Calculations on Os on Zr's site in monoclinic ZrO2 in P21/c (charge +1, spin 3/2, about C1 symmetry) with hybrid DFT (HSE06) yield a summed spin population Σρ(O) of 0.82 electrons, a summed spin population Σρ(Os) of 2.12 electrons and a summed spin population Σρ(Zr) of 0.06 electrons.
With PBEsol on HSE06 geometries, we obtain for Pd at the Sn position (Pd<sub>Sn</sub>) in rutile tin dioxide (charge -1, spin 1/2, about C2h symmetry) a summed spin population Σρ(O) of 0.41 electrons, a summed spin population Σρ(Pd) of 0.52 electrons and a summed spin population Σρ(Sn) of 0.06 electrons.
Calculations on Sb at the Y position (Sb<sub>Y</sub>) in cubic yttrium oxide in Ia-3, #206 (charge -3, spin 1/2, on the Y site with 6 O at a mean 2.28 Å, about C2 symmetry) with hybrid DFT (HSE06) (remark: this charge is never the stable one) yield a summed spin population Σρ(O) of 0.37 electrons, a summed spin population Σρ(Sb) of 0.51 electrons and a summed spin population Σρ(Y) of 0.12 electrons.
With PBEsol on HSE06 geometries, we obtain for Os at the Ti position (Os<sub>Ti</sub>) in tetragonal strontium titanate in I4/mcm, #140 (charge -1, spin 1/2, about C4h symmetry) (remark: some of the distortion may be the host's own) a summed spin population Σρ(O) of 0.34 electrons, a summed spin population Σρ(Os) of 0.63 electrons, a summed spin population Σρ(Sr) of 0.01 electrons and a summed spin population Σρ(Ti) of 0.03 electrons.